Compound & Symmetry & System & Method & Remark & Surface energy γ [J/m²] \\
\hline
triclinic Ag5CuV2O8 (1 0 -4) surface & P1 & - & r2SCAN & may be polar & 0.54 \\
LiCuBeSnS4 & I-4 & (101) surface & r2SCAN & - & 0.54 \\
Zn2SbN3 & C2/m & (10-1) surface & r²SCAN+rVV10 & - & 1.14 \\
orthorhombic NiGe2 (2 1 0) surface & Cmce & NM calculation & r2SCAN & - & 0.85 \\